{"compound": "BeSiAsP", "space_group": "I212121", "system": "holes in the valence band", "method": "r²SCAN+SOC", "Seebeck coefficient at 900 K (doping 1e+18 per cm³) [μV/K]": 661, "Seebeck coefficient at 900 K (doping 1e+19 per cm³) [μV/K]": 470, "Seebeck coefficient at 900 K (doping 1e+20 per cm³) [μV/K]": 279, "Seebeck coefficient at 900 K (doping 1e+21 per cm³) [μV/K]": 118}
{"compound": "K2PdS2", "space_group": "Immm", "system": "electrons", "method": "r²SCAN+SOC", "remark": "The undoped crystal's own electrons and holes change the coefficient by 10 μV/K or more up to 10¹⁸ per cm³ at 900 K, and the second set's often at heavier doping and lower temperature too. Those values hang on the gap, and on giving electrons and holes the same relaxation time. r2SCAN usually makes a gap too narrow. HSE06 gives these bands a gap of 2.24 eV", "Seebeck coefficient at 900 K (doping 1e+18 per cm³) [μV/K]": -688, "Seebeck coefficient at 900 K (doping 1e+19 per cm³) [μV/K]": -540, "Seebeck coefficient at 900 K (doping 1e+20 per cm³) [μV/K]": -343, "Seebeck coefficient at 900 K (doping 1e+21 per cm³) [μV/K]": -149}
{"compound": "TiP2S6", "space_group": "Fdd2", "system": "holes in the valence band", "method": "HSE06+SOC", "Seebeck coefficient at 900 K (doping 1e+18 per cm³) [μV/K]": 755, "Seebeck coefficient at 900 K (doping 1e+19 per cm³) [μV/K]": 556, "Seebeck coefficient at 900 K (doping 1e+20 per cm³) [μV/K]": 358, "Seebeck coefficient at 900 K (doping 1e+21 per cm³) [μV/K]": 157}
{"compound": "SrCaLaBiO6", "space_group": "Pc", "system": "conduction-band electrons", "method": "HSE06+SOC", "Seebeck coefficient at 900 K (doping 1e+18 per cm³) [μV/K]": -670, "Seebeck coefficient at 900 K (doping 1e+19 per cm³) [μV/K]": -473, "Seebeck coefficient at 900 K (doping 1e+20 per cm³) [μV/K]": -283, "Seebeck coefficient at 900 K (doping 1e+21 per cm³) [μV/K]": -129}
{"compound": "half-Heusler HoAuSn", "system": "holes in the valence band", "method": "hybrid DFT (HSE06)", "Seebeck coefficient at 900 K (doping 1e+18 per cm³) [μV/K]": -2, "Seebeck coefficient at 900 K (doping 1e+19 per cm³) [μV/K]": 28, "Seebeck coefficient at 900 K (doping 1e+20 per cm³) [μV/K]": 171, "Seebeck coefficient at 900 K (doping 1e+21 per cm³) [μV/K]": 80}
{"compound": "stibioclaudetite (SbAsO3)", "system": "holes in the valence band", "method": "HSE06+SOC", "Seebeck coefficient at 900 K (doping 1e+18 per cm³) [μV/K]": 806, "Seebeck coefficient at 900 K (doping 1e+19 per cm³) [μV/K]": 608, "Seebeck coefficient at 900 K (doping 1e+20 per cm³) [μV/K]": 409, "Seebeck coefficient at 900 K (doping 1e+21 per cm³) [μV/K]": 210}
{"compound": "LiLa2HO3", "space_group": "Immm", "system": "conduction-band electrons", "method": "r²SCAN+SOC", "Seebeck coefficient at 900 K (doping 1e+18 per cm³) [μV/K]": -651, "Seebeck coefficient at 900 K (doping 1e+19 per cm³) [μV/K]": -453, "Seebeck coefficient at 900 K (doping 1e+20 per cm³) [μV/K]": -257, "Seebeck coefficient at 900 K (doping 1e+21 per cm³) [μV/K]": -79}
{"compound": "Sr2InTaO6", "space_group": "C2/m", "system": "electrons", "method": "r²SCAN+SOC", "Seebeck coefficient at 900 K (doping 1e+18 per cm³) [μV/K]": -649, "Seebeck coefficient at 900 K (doping 1e+19 per cm³) [μV/K]": -452, "Seebeck coefficient at 900 K (doping 1e+20 per cm³) [μV/K]": -265, "Seebeck coefficient at 900 K (doping 1e+21 per cm³) [μV/K]": -132}
{"compound": "Li4Ba3Sn8", "space_group": "C2/m", "system": "conduction-band electrons", "method": "r²SCAN+SOC", "remark": "The undoped crystal's own electrons and holes change the coefficient by 10 μV/K or more up to 10²⁰ per cm³ at 300 K, up to 10²¹ at 600 K and up to 10²¹ at 900 K, and the second set's often at heavier doping and lower temperature too. Those values hang on the overlap, and on giving electrons and holes the same relaxation time. r2SCAN can close a real gap. HSE06 gives these bands no gap", "Seebeck coefficient at 900 K (doping 1e+18 per cm³) [μV/K]": -41, "Seebeck coefficient at 900 K (doping 1e+19 per cm³) [μV/K]": -41, "Seebeck coefficient at 900 K (doping 1e+20 per cm³) [μV/K]": -44, "Seebeck coefficient at 900 K (doping 1e+21 per cm³) [μV/K]": -39}
{"compound": "GaNb3O9", "space_group": "Pmc21", "system": "holes in the valence band", "method": "HSE06+SOC", "Seebeck coefficient at 900 K (doping 1e+18 per cm³) [μV/K]": 795, "Seebeck coefficient at 900 K (doping 1e+19 per cm³) [μV/K]": 597, "Seebeck coefficient at 900 K (doping 1e+20 per cm³) [μV/K]": 399, "Seebeck coefficient at 900 K (doping 1e+21 per cm³) [μV/K]": 203}
{"compound": "ScVO4 (scandium vanadate)", "space_group": "P2/c", "system": "conduction-band electrons", "method": "HSE06+SOC", "Seebeck coefficient at 900 K (doping 1e+18 per cm³) [μV/K]": -828, "Seebeck coefficient at 900 K (doping 1e+19 per cm³) [μV/K]": -630, "Seebeck coefficient at 900 K (doping 1e+20 per cm³) [μV/K]": -432, "Seebeck coefficient at 900 K (doping 1e+21 per cm³) [μV/K]": -235}
{"compound": "LaV3O9", "space_group": "C2221", "system": "conduction-band electrons", "method": "HSE06+SOC", "Seebeck coefficient at 900 K (doping 1e+18 per cm³) [μV/K]": -784, "Seebeck coefficient at 900 K (doping 1e+19 per cm³) [μV/K]": -586, "Seebeck coefficient at 900 K (doping 1e+20 per cm³) [μV/K]": -388, "Seebeck coefficient at 900 K (doping 1e+21 per cm³) [μV/K]": -192}
{"compound": "omeiite (OsAs2)", "space_group": "Pnnm", "system": "conduction-band electrons", "method": "r²SCAN+SOC", "remark": "The undoped crystal's own electrons and holes change the coefficient by 10 μV/K or more up to 10¹⁸ per cm³ at 600 K and up to 10¹⁹ at 900 K, and the second set's often at heavier doping and lower temperature too. Those values hang on the gap, and on giving electrons and holes the same relaxation time. r2SCAN usually makes a gap too narrow. HSE06 gives these bands a gap of 1.20 eV", "Seebeck coefficient at 900 K (doping 1e+18 per cm³) [μV/K]": -255, "Seebeck coefficient at 900 K (doping 1e+19 per cm³) [μV/K]": -467, "Seebeck coefficient at 900 K (doping 1e+20 per cm³) [μV/K]": -365, "Seebeck coefficient at 900 K (doping 1e+21 per cm³) [μV/K]": -177}
{"compound": "Cu2GeSe3 (copper germanium selenide)", "space_group": "Cc", "system": "conduction-band electrons", "method": "r²SCAN+SOC", "remark": "The undoped crystal's own electrons and holes change the coefficient by 10 μV/K or more up to 10¹⁸ per cm³ at 300 K, up to 10²⁰ at 600 K and up to 10²⁰ at 900 K, and the second set's often at heavier doping and lower temperature too. Those values hang on the gap, and on giving electrons and holes the same relaxation time. r2SCAN usually makes a gap too narrow. HSE06 gives these bands a gap of 0.42 eV", "Seebeck coefficient at 900 K (doping 1e+18 per cm³) [μV/K]": -27, "Seebeck coefficient at 900 K (doping 1e+19 per cm³) [μV/K]": -40, "Seebeck coefficient at 900 K (doping 1e+20 per cm³) [μV/K]": -125, "Seebeck coefficient at 900 K (doping 1e+21 per cm³) [μV/K]": -88}
{"compound": "Li3BN2 (lithium nitridoborate)", "space_group": "P42/mnm", "system": "holes in the valence band", "method": "r²SCAN+SOC", "Seebeck coefficient at 900 K (doping 1e+18 per cm³) [μV/K]": 786, "Seebeck coefficient at 900 K (doping 1e+19 per cm³) [μV/K]": 588, "Seebeck coefficient at 900 K (doping 1e+20 per cm³) [μV/K]": 390, "Seebeck coefficient at 900 K (doping 1e+21 per cm³) [μV/K]": 194}
{"compound": "MgAsS3", "space_group": "C2/m", "system": "conduction-band electrons", "method": "r²SCAN+SOC", "Seebeck coefficient at 900 K (doping 1e+18 per cm³) [μV/K]": -710, "Seebeck coefficient at 900 K (doping 1e+19 per cm³) [μV/K]": -512, "Seebeck coefficient at 900 K (doping 1e+20 per cm³) [μV/K]": -316, "Seebeck coefficient at 900 K (doping 1e+21 per cm³) [μV/K]": -138}
{"compound": "AgScP2S6", "space_group": "P-31c", "system": "holes in the valence band", "method": "HSE06+SOC", "Seebeck coefficient at 900 K (doping 1e+18 per cm³) [μV/K]": 830, "Seebeck coefficient at 900 K (doping 1e+19 per cm³) [μV/K]": 631, "Seebeck coefficient at 900 K (doping 1e+20 per cm³) [μV/K]": 433, "Seebeck coefficient at 900 K (doping 1e+21 per cm³) [μV/K]": 234}
{"compound": "AgCuO2", "space_group": "C2/m", "system": "conduction-band electrons", "method": "HSE06+SOC", "Seebeck coefficient at 900 K (doping 1e+18 per cm³) [μV/K]": -141, "Seebeck coefficient at 900 K (doping 1e+19 per cm³) [μV/K]": -424, "Seebeck coefficient at 900 K (doping 1e+20 per cm³) [μV/K]": -380, "Seebeck coefficient at 900 K (doping 1e+21 per cm³) [μV/K]": -188}
{"compound": "C12H18BaN8O10", "space_group": "C2", "system": "conduction-band electrons", "method": "HSE06+SOC", "remark": "The electrons are so heavy that they may hop rather than move in bands, which the calculation assumes", "Seebeck coefficient at 900 K (doping 1e+18 per cm³) [μV/K]": -774, "Seebeck coefficient at 900 K (doping 1e+19 per cm³) [μV/K]": -576, "Seebeck coefficient at 900 K (doping 1e+20 per cm³) [μV/K]": -376, "Seebeck coefficient at 900 K (doping 1e+21 per cm³) [μV/K]": -172}
{"compound": "Ba(OH)Br·2H2O", "space_group": "P4/nmm", "system": "holes in the valence band", "method": "r²SCAN+SOC", "Seebeck coefficient at 900 K (doping 1e+18 per cm³) [μV/K]": 844, "Seebeck coefficient at 900 K (doping 1e+19 per cm³) [μV/K]": 645, "Seebeck coefficient at 900 K (doping 1e+20 per cm³) [μV/K]": 447, "Seebeck coefficient at 900 K (doping 1e+21 per cm³) [μV/K]": 252}
{"compound": "cristobalite-type phosphorus oxynitride", "space_group": "I212121", "system": "conduction-band electrons", "method": "r²SCAN+SOC", "Seebeck coefficient at 900 K (doping 1e+18 per cm³) [μV/K]": -699, "Seebeck coefficient at 900 K (doping 1e+19 per cm³) [μV/K]": -501, "Seebeck coefficient at 900 K (doping 1e+20 per cm³) [μV/K]": -310, "Seebeck coefficient at 900 K (doping 1e+21 per cm³) [μV/K]": -145}
{"compound": "Mg2Rh5AlB2", "space_group": "P4/mbm", "system": "holes in the valence band", "method": "r²SCAN+SOC", "remark": "The undoped crystal's own electrons and holes change the coefficient by 10 μV/K or more up to 10²¹ per cm³ at 300 K, up to 10²¹ at 600 K and up to 10²¹ at 900 K, and the second set's often at heavier doping and lower temperature too. Those values hang on the overlap, and on giving electrons and holes the same relaxation time. r2SCAN can close a real gap", "Seebeck coefficient at 900 K (doping 1e+18 per cm³) [μV/K]": 23, "Seebeck coefficient at 900 K (doping 1e+19 per cm³) [μV/K]": 23, "Seebeck coefficient at 900 K (doping 1e+20 per cm³) [μV/K]": 23, "Seebeck coefficient at 900 K (doping 1e+21 per cm³) [μV/K]": 20}
{"compound": "CuGa2AsS2", "space_group": "I-4m2", "system": "conduction-band electrons", "method": "HSE06+SOC", "Seebeck coefficient at 900 K (doping 1e+18 per cm³) [μV/K]": -413, "Seebeck coefficient at 900 K (doping 1e+19 per cm³) [μV/K]": -225, "Seebeck coefficient at 900 K (doping 1e+20 per cm³) [μV/K]": -95}
{"compound": "CuBO2", "space_group": "I-42d", "system": "holes in the valence band", "method": "HSE06+SOC", "remark": "The holes are so heavy that they may hop rather than move in bands, which the calculation assumes", "Seebeck coefficient at 900 K (doping 1e+18 per cm³) [μV/K]": 921, "Seebeck coefficient at 900 K (doping 1e+19 per cm³) [μV/K]": 723, "Seebeck coefficient at 900 K (doping 1e+20 per cm³) [μV/K]": 524, "Seebeck coefficient at 900 K (doping 1e+21 per cm³) [μV/K]": 326}